amorphous InGaZnO4 of low density (5.53 g/cm³), O atom (bonded to 1 In, 1 Ga and 1 Zn; to 1 In, 1 Ga and 2 Zn without the defect; 3.49 Å from the defect) at interstitial H (charge +1; as a hydroxyl; nearest metals Zn at 2.3 Å, Ga at 2.5 Å, In at 2.6 Å, Zn at 2.8 Å and In at 2.9 Å); r²SCAN (remark: not checked against measurements; a learned potential made the glass; without the cell's charged background, about 0.2 eV higher per unit of positive charge; with the core hole its sign may differ); ΔEB(O 1s, initial state) with respect to the pristine-film O average: 0.01 eV; O 1s binding energy shift in the initial-state approximation, relative to the same atom without the defect: 0.01 eV